DFT results

When Sr2Cu (I4/mcm) is calculated with PET-MAD-S 1.6 (machine-learned potential), the bulk elastic modulus is 23 GPa.

We ran PBEsol on Ta3Rh5 (No. 38) and found that its room-temperature resistivity is 50 μΩ-cm.

When BaSi2 (P4332) (-2% biaxial strain in the (111) plane) is calculated with PBEsol, the strain energy E_s is 8.797 meV atom⁻¹ and the average of the two in-plane principal stresses (tension taken as positive) is -2.914 GPa.

When orthorhombic black phosphorus (strained +1.5% in shear between [100] and [001]) is calculated with LDA, the density of states N(E) averaged over approximately E_F ± 0.2 eV is 0.052 states/eV per atom, the strain energy E_s is 1.006 meV atom⁻¹ and the shearing stress is 1.208 GPa.

We ran PBEsol on Ba2Sr2Ca4Si3Ge (No. 107) and found that its C44 is 12.96 GPa, its VRH Poisson's ratio is 0.272, its aggregate compressional wave velocity V_P is 4.098 km/s, its speed of sound (shear waves, polycrystal) is 2.292 km/s and its Debye temperature (elastic) is 240.7 K.

We ran LDA on NbIr2Al (No. 225) and found that its formation energy from the elements is -0.5 eV per atom.

We ran r2SCAN on Li2ThGeSeS3 (Pm) and found that its effective mass of electrons is 0.75 m_e.

We ran LDA on ZrNiZnAl (No. 164) and found that its formation energy from the elements is -0.5 eV per atom.

When Pb2SnSe2Te (No. 164) ((10-10) biaxial strain, ε = +1.5%) is calculated with r2SCAN, the strain energy E_s is 3.375 meV atom⁻¹ and the average of the two in-plane principal stresses (tension taken as positive) is 1.167 GPa.

When AlB4N5 (No. 160) is calculated with HSE03, the calculated energy gap is 4.0 eV.

We ran HSE06 on AuCoP (P4/nmm) and found that its calculated energy gap is 0.0 eV.

We ran r²SCAN+D3(BJ)-ATM on SrCdAg5 (No. 119) and found that its formation energy from the elements is -0.2 eV per atom.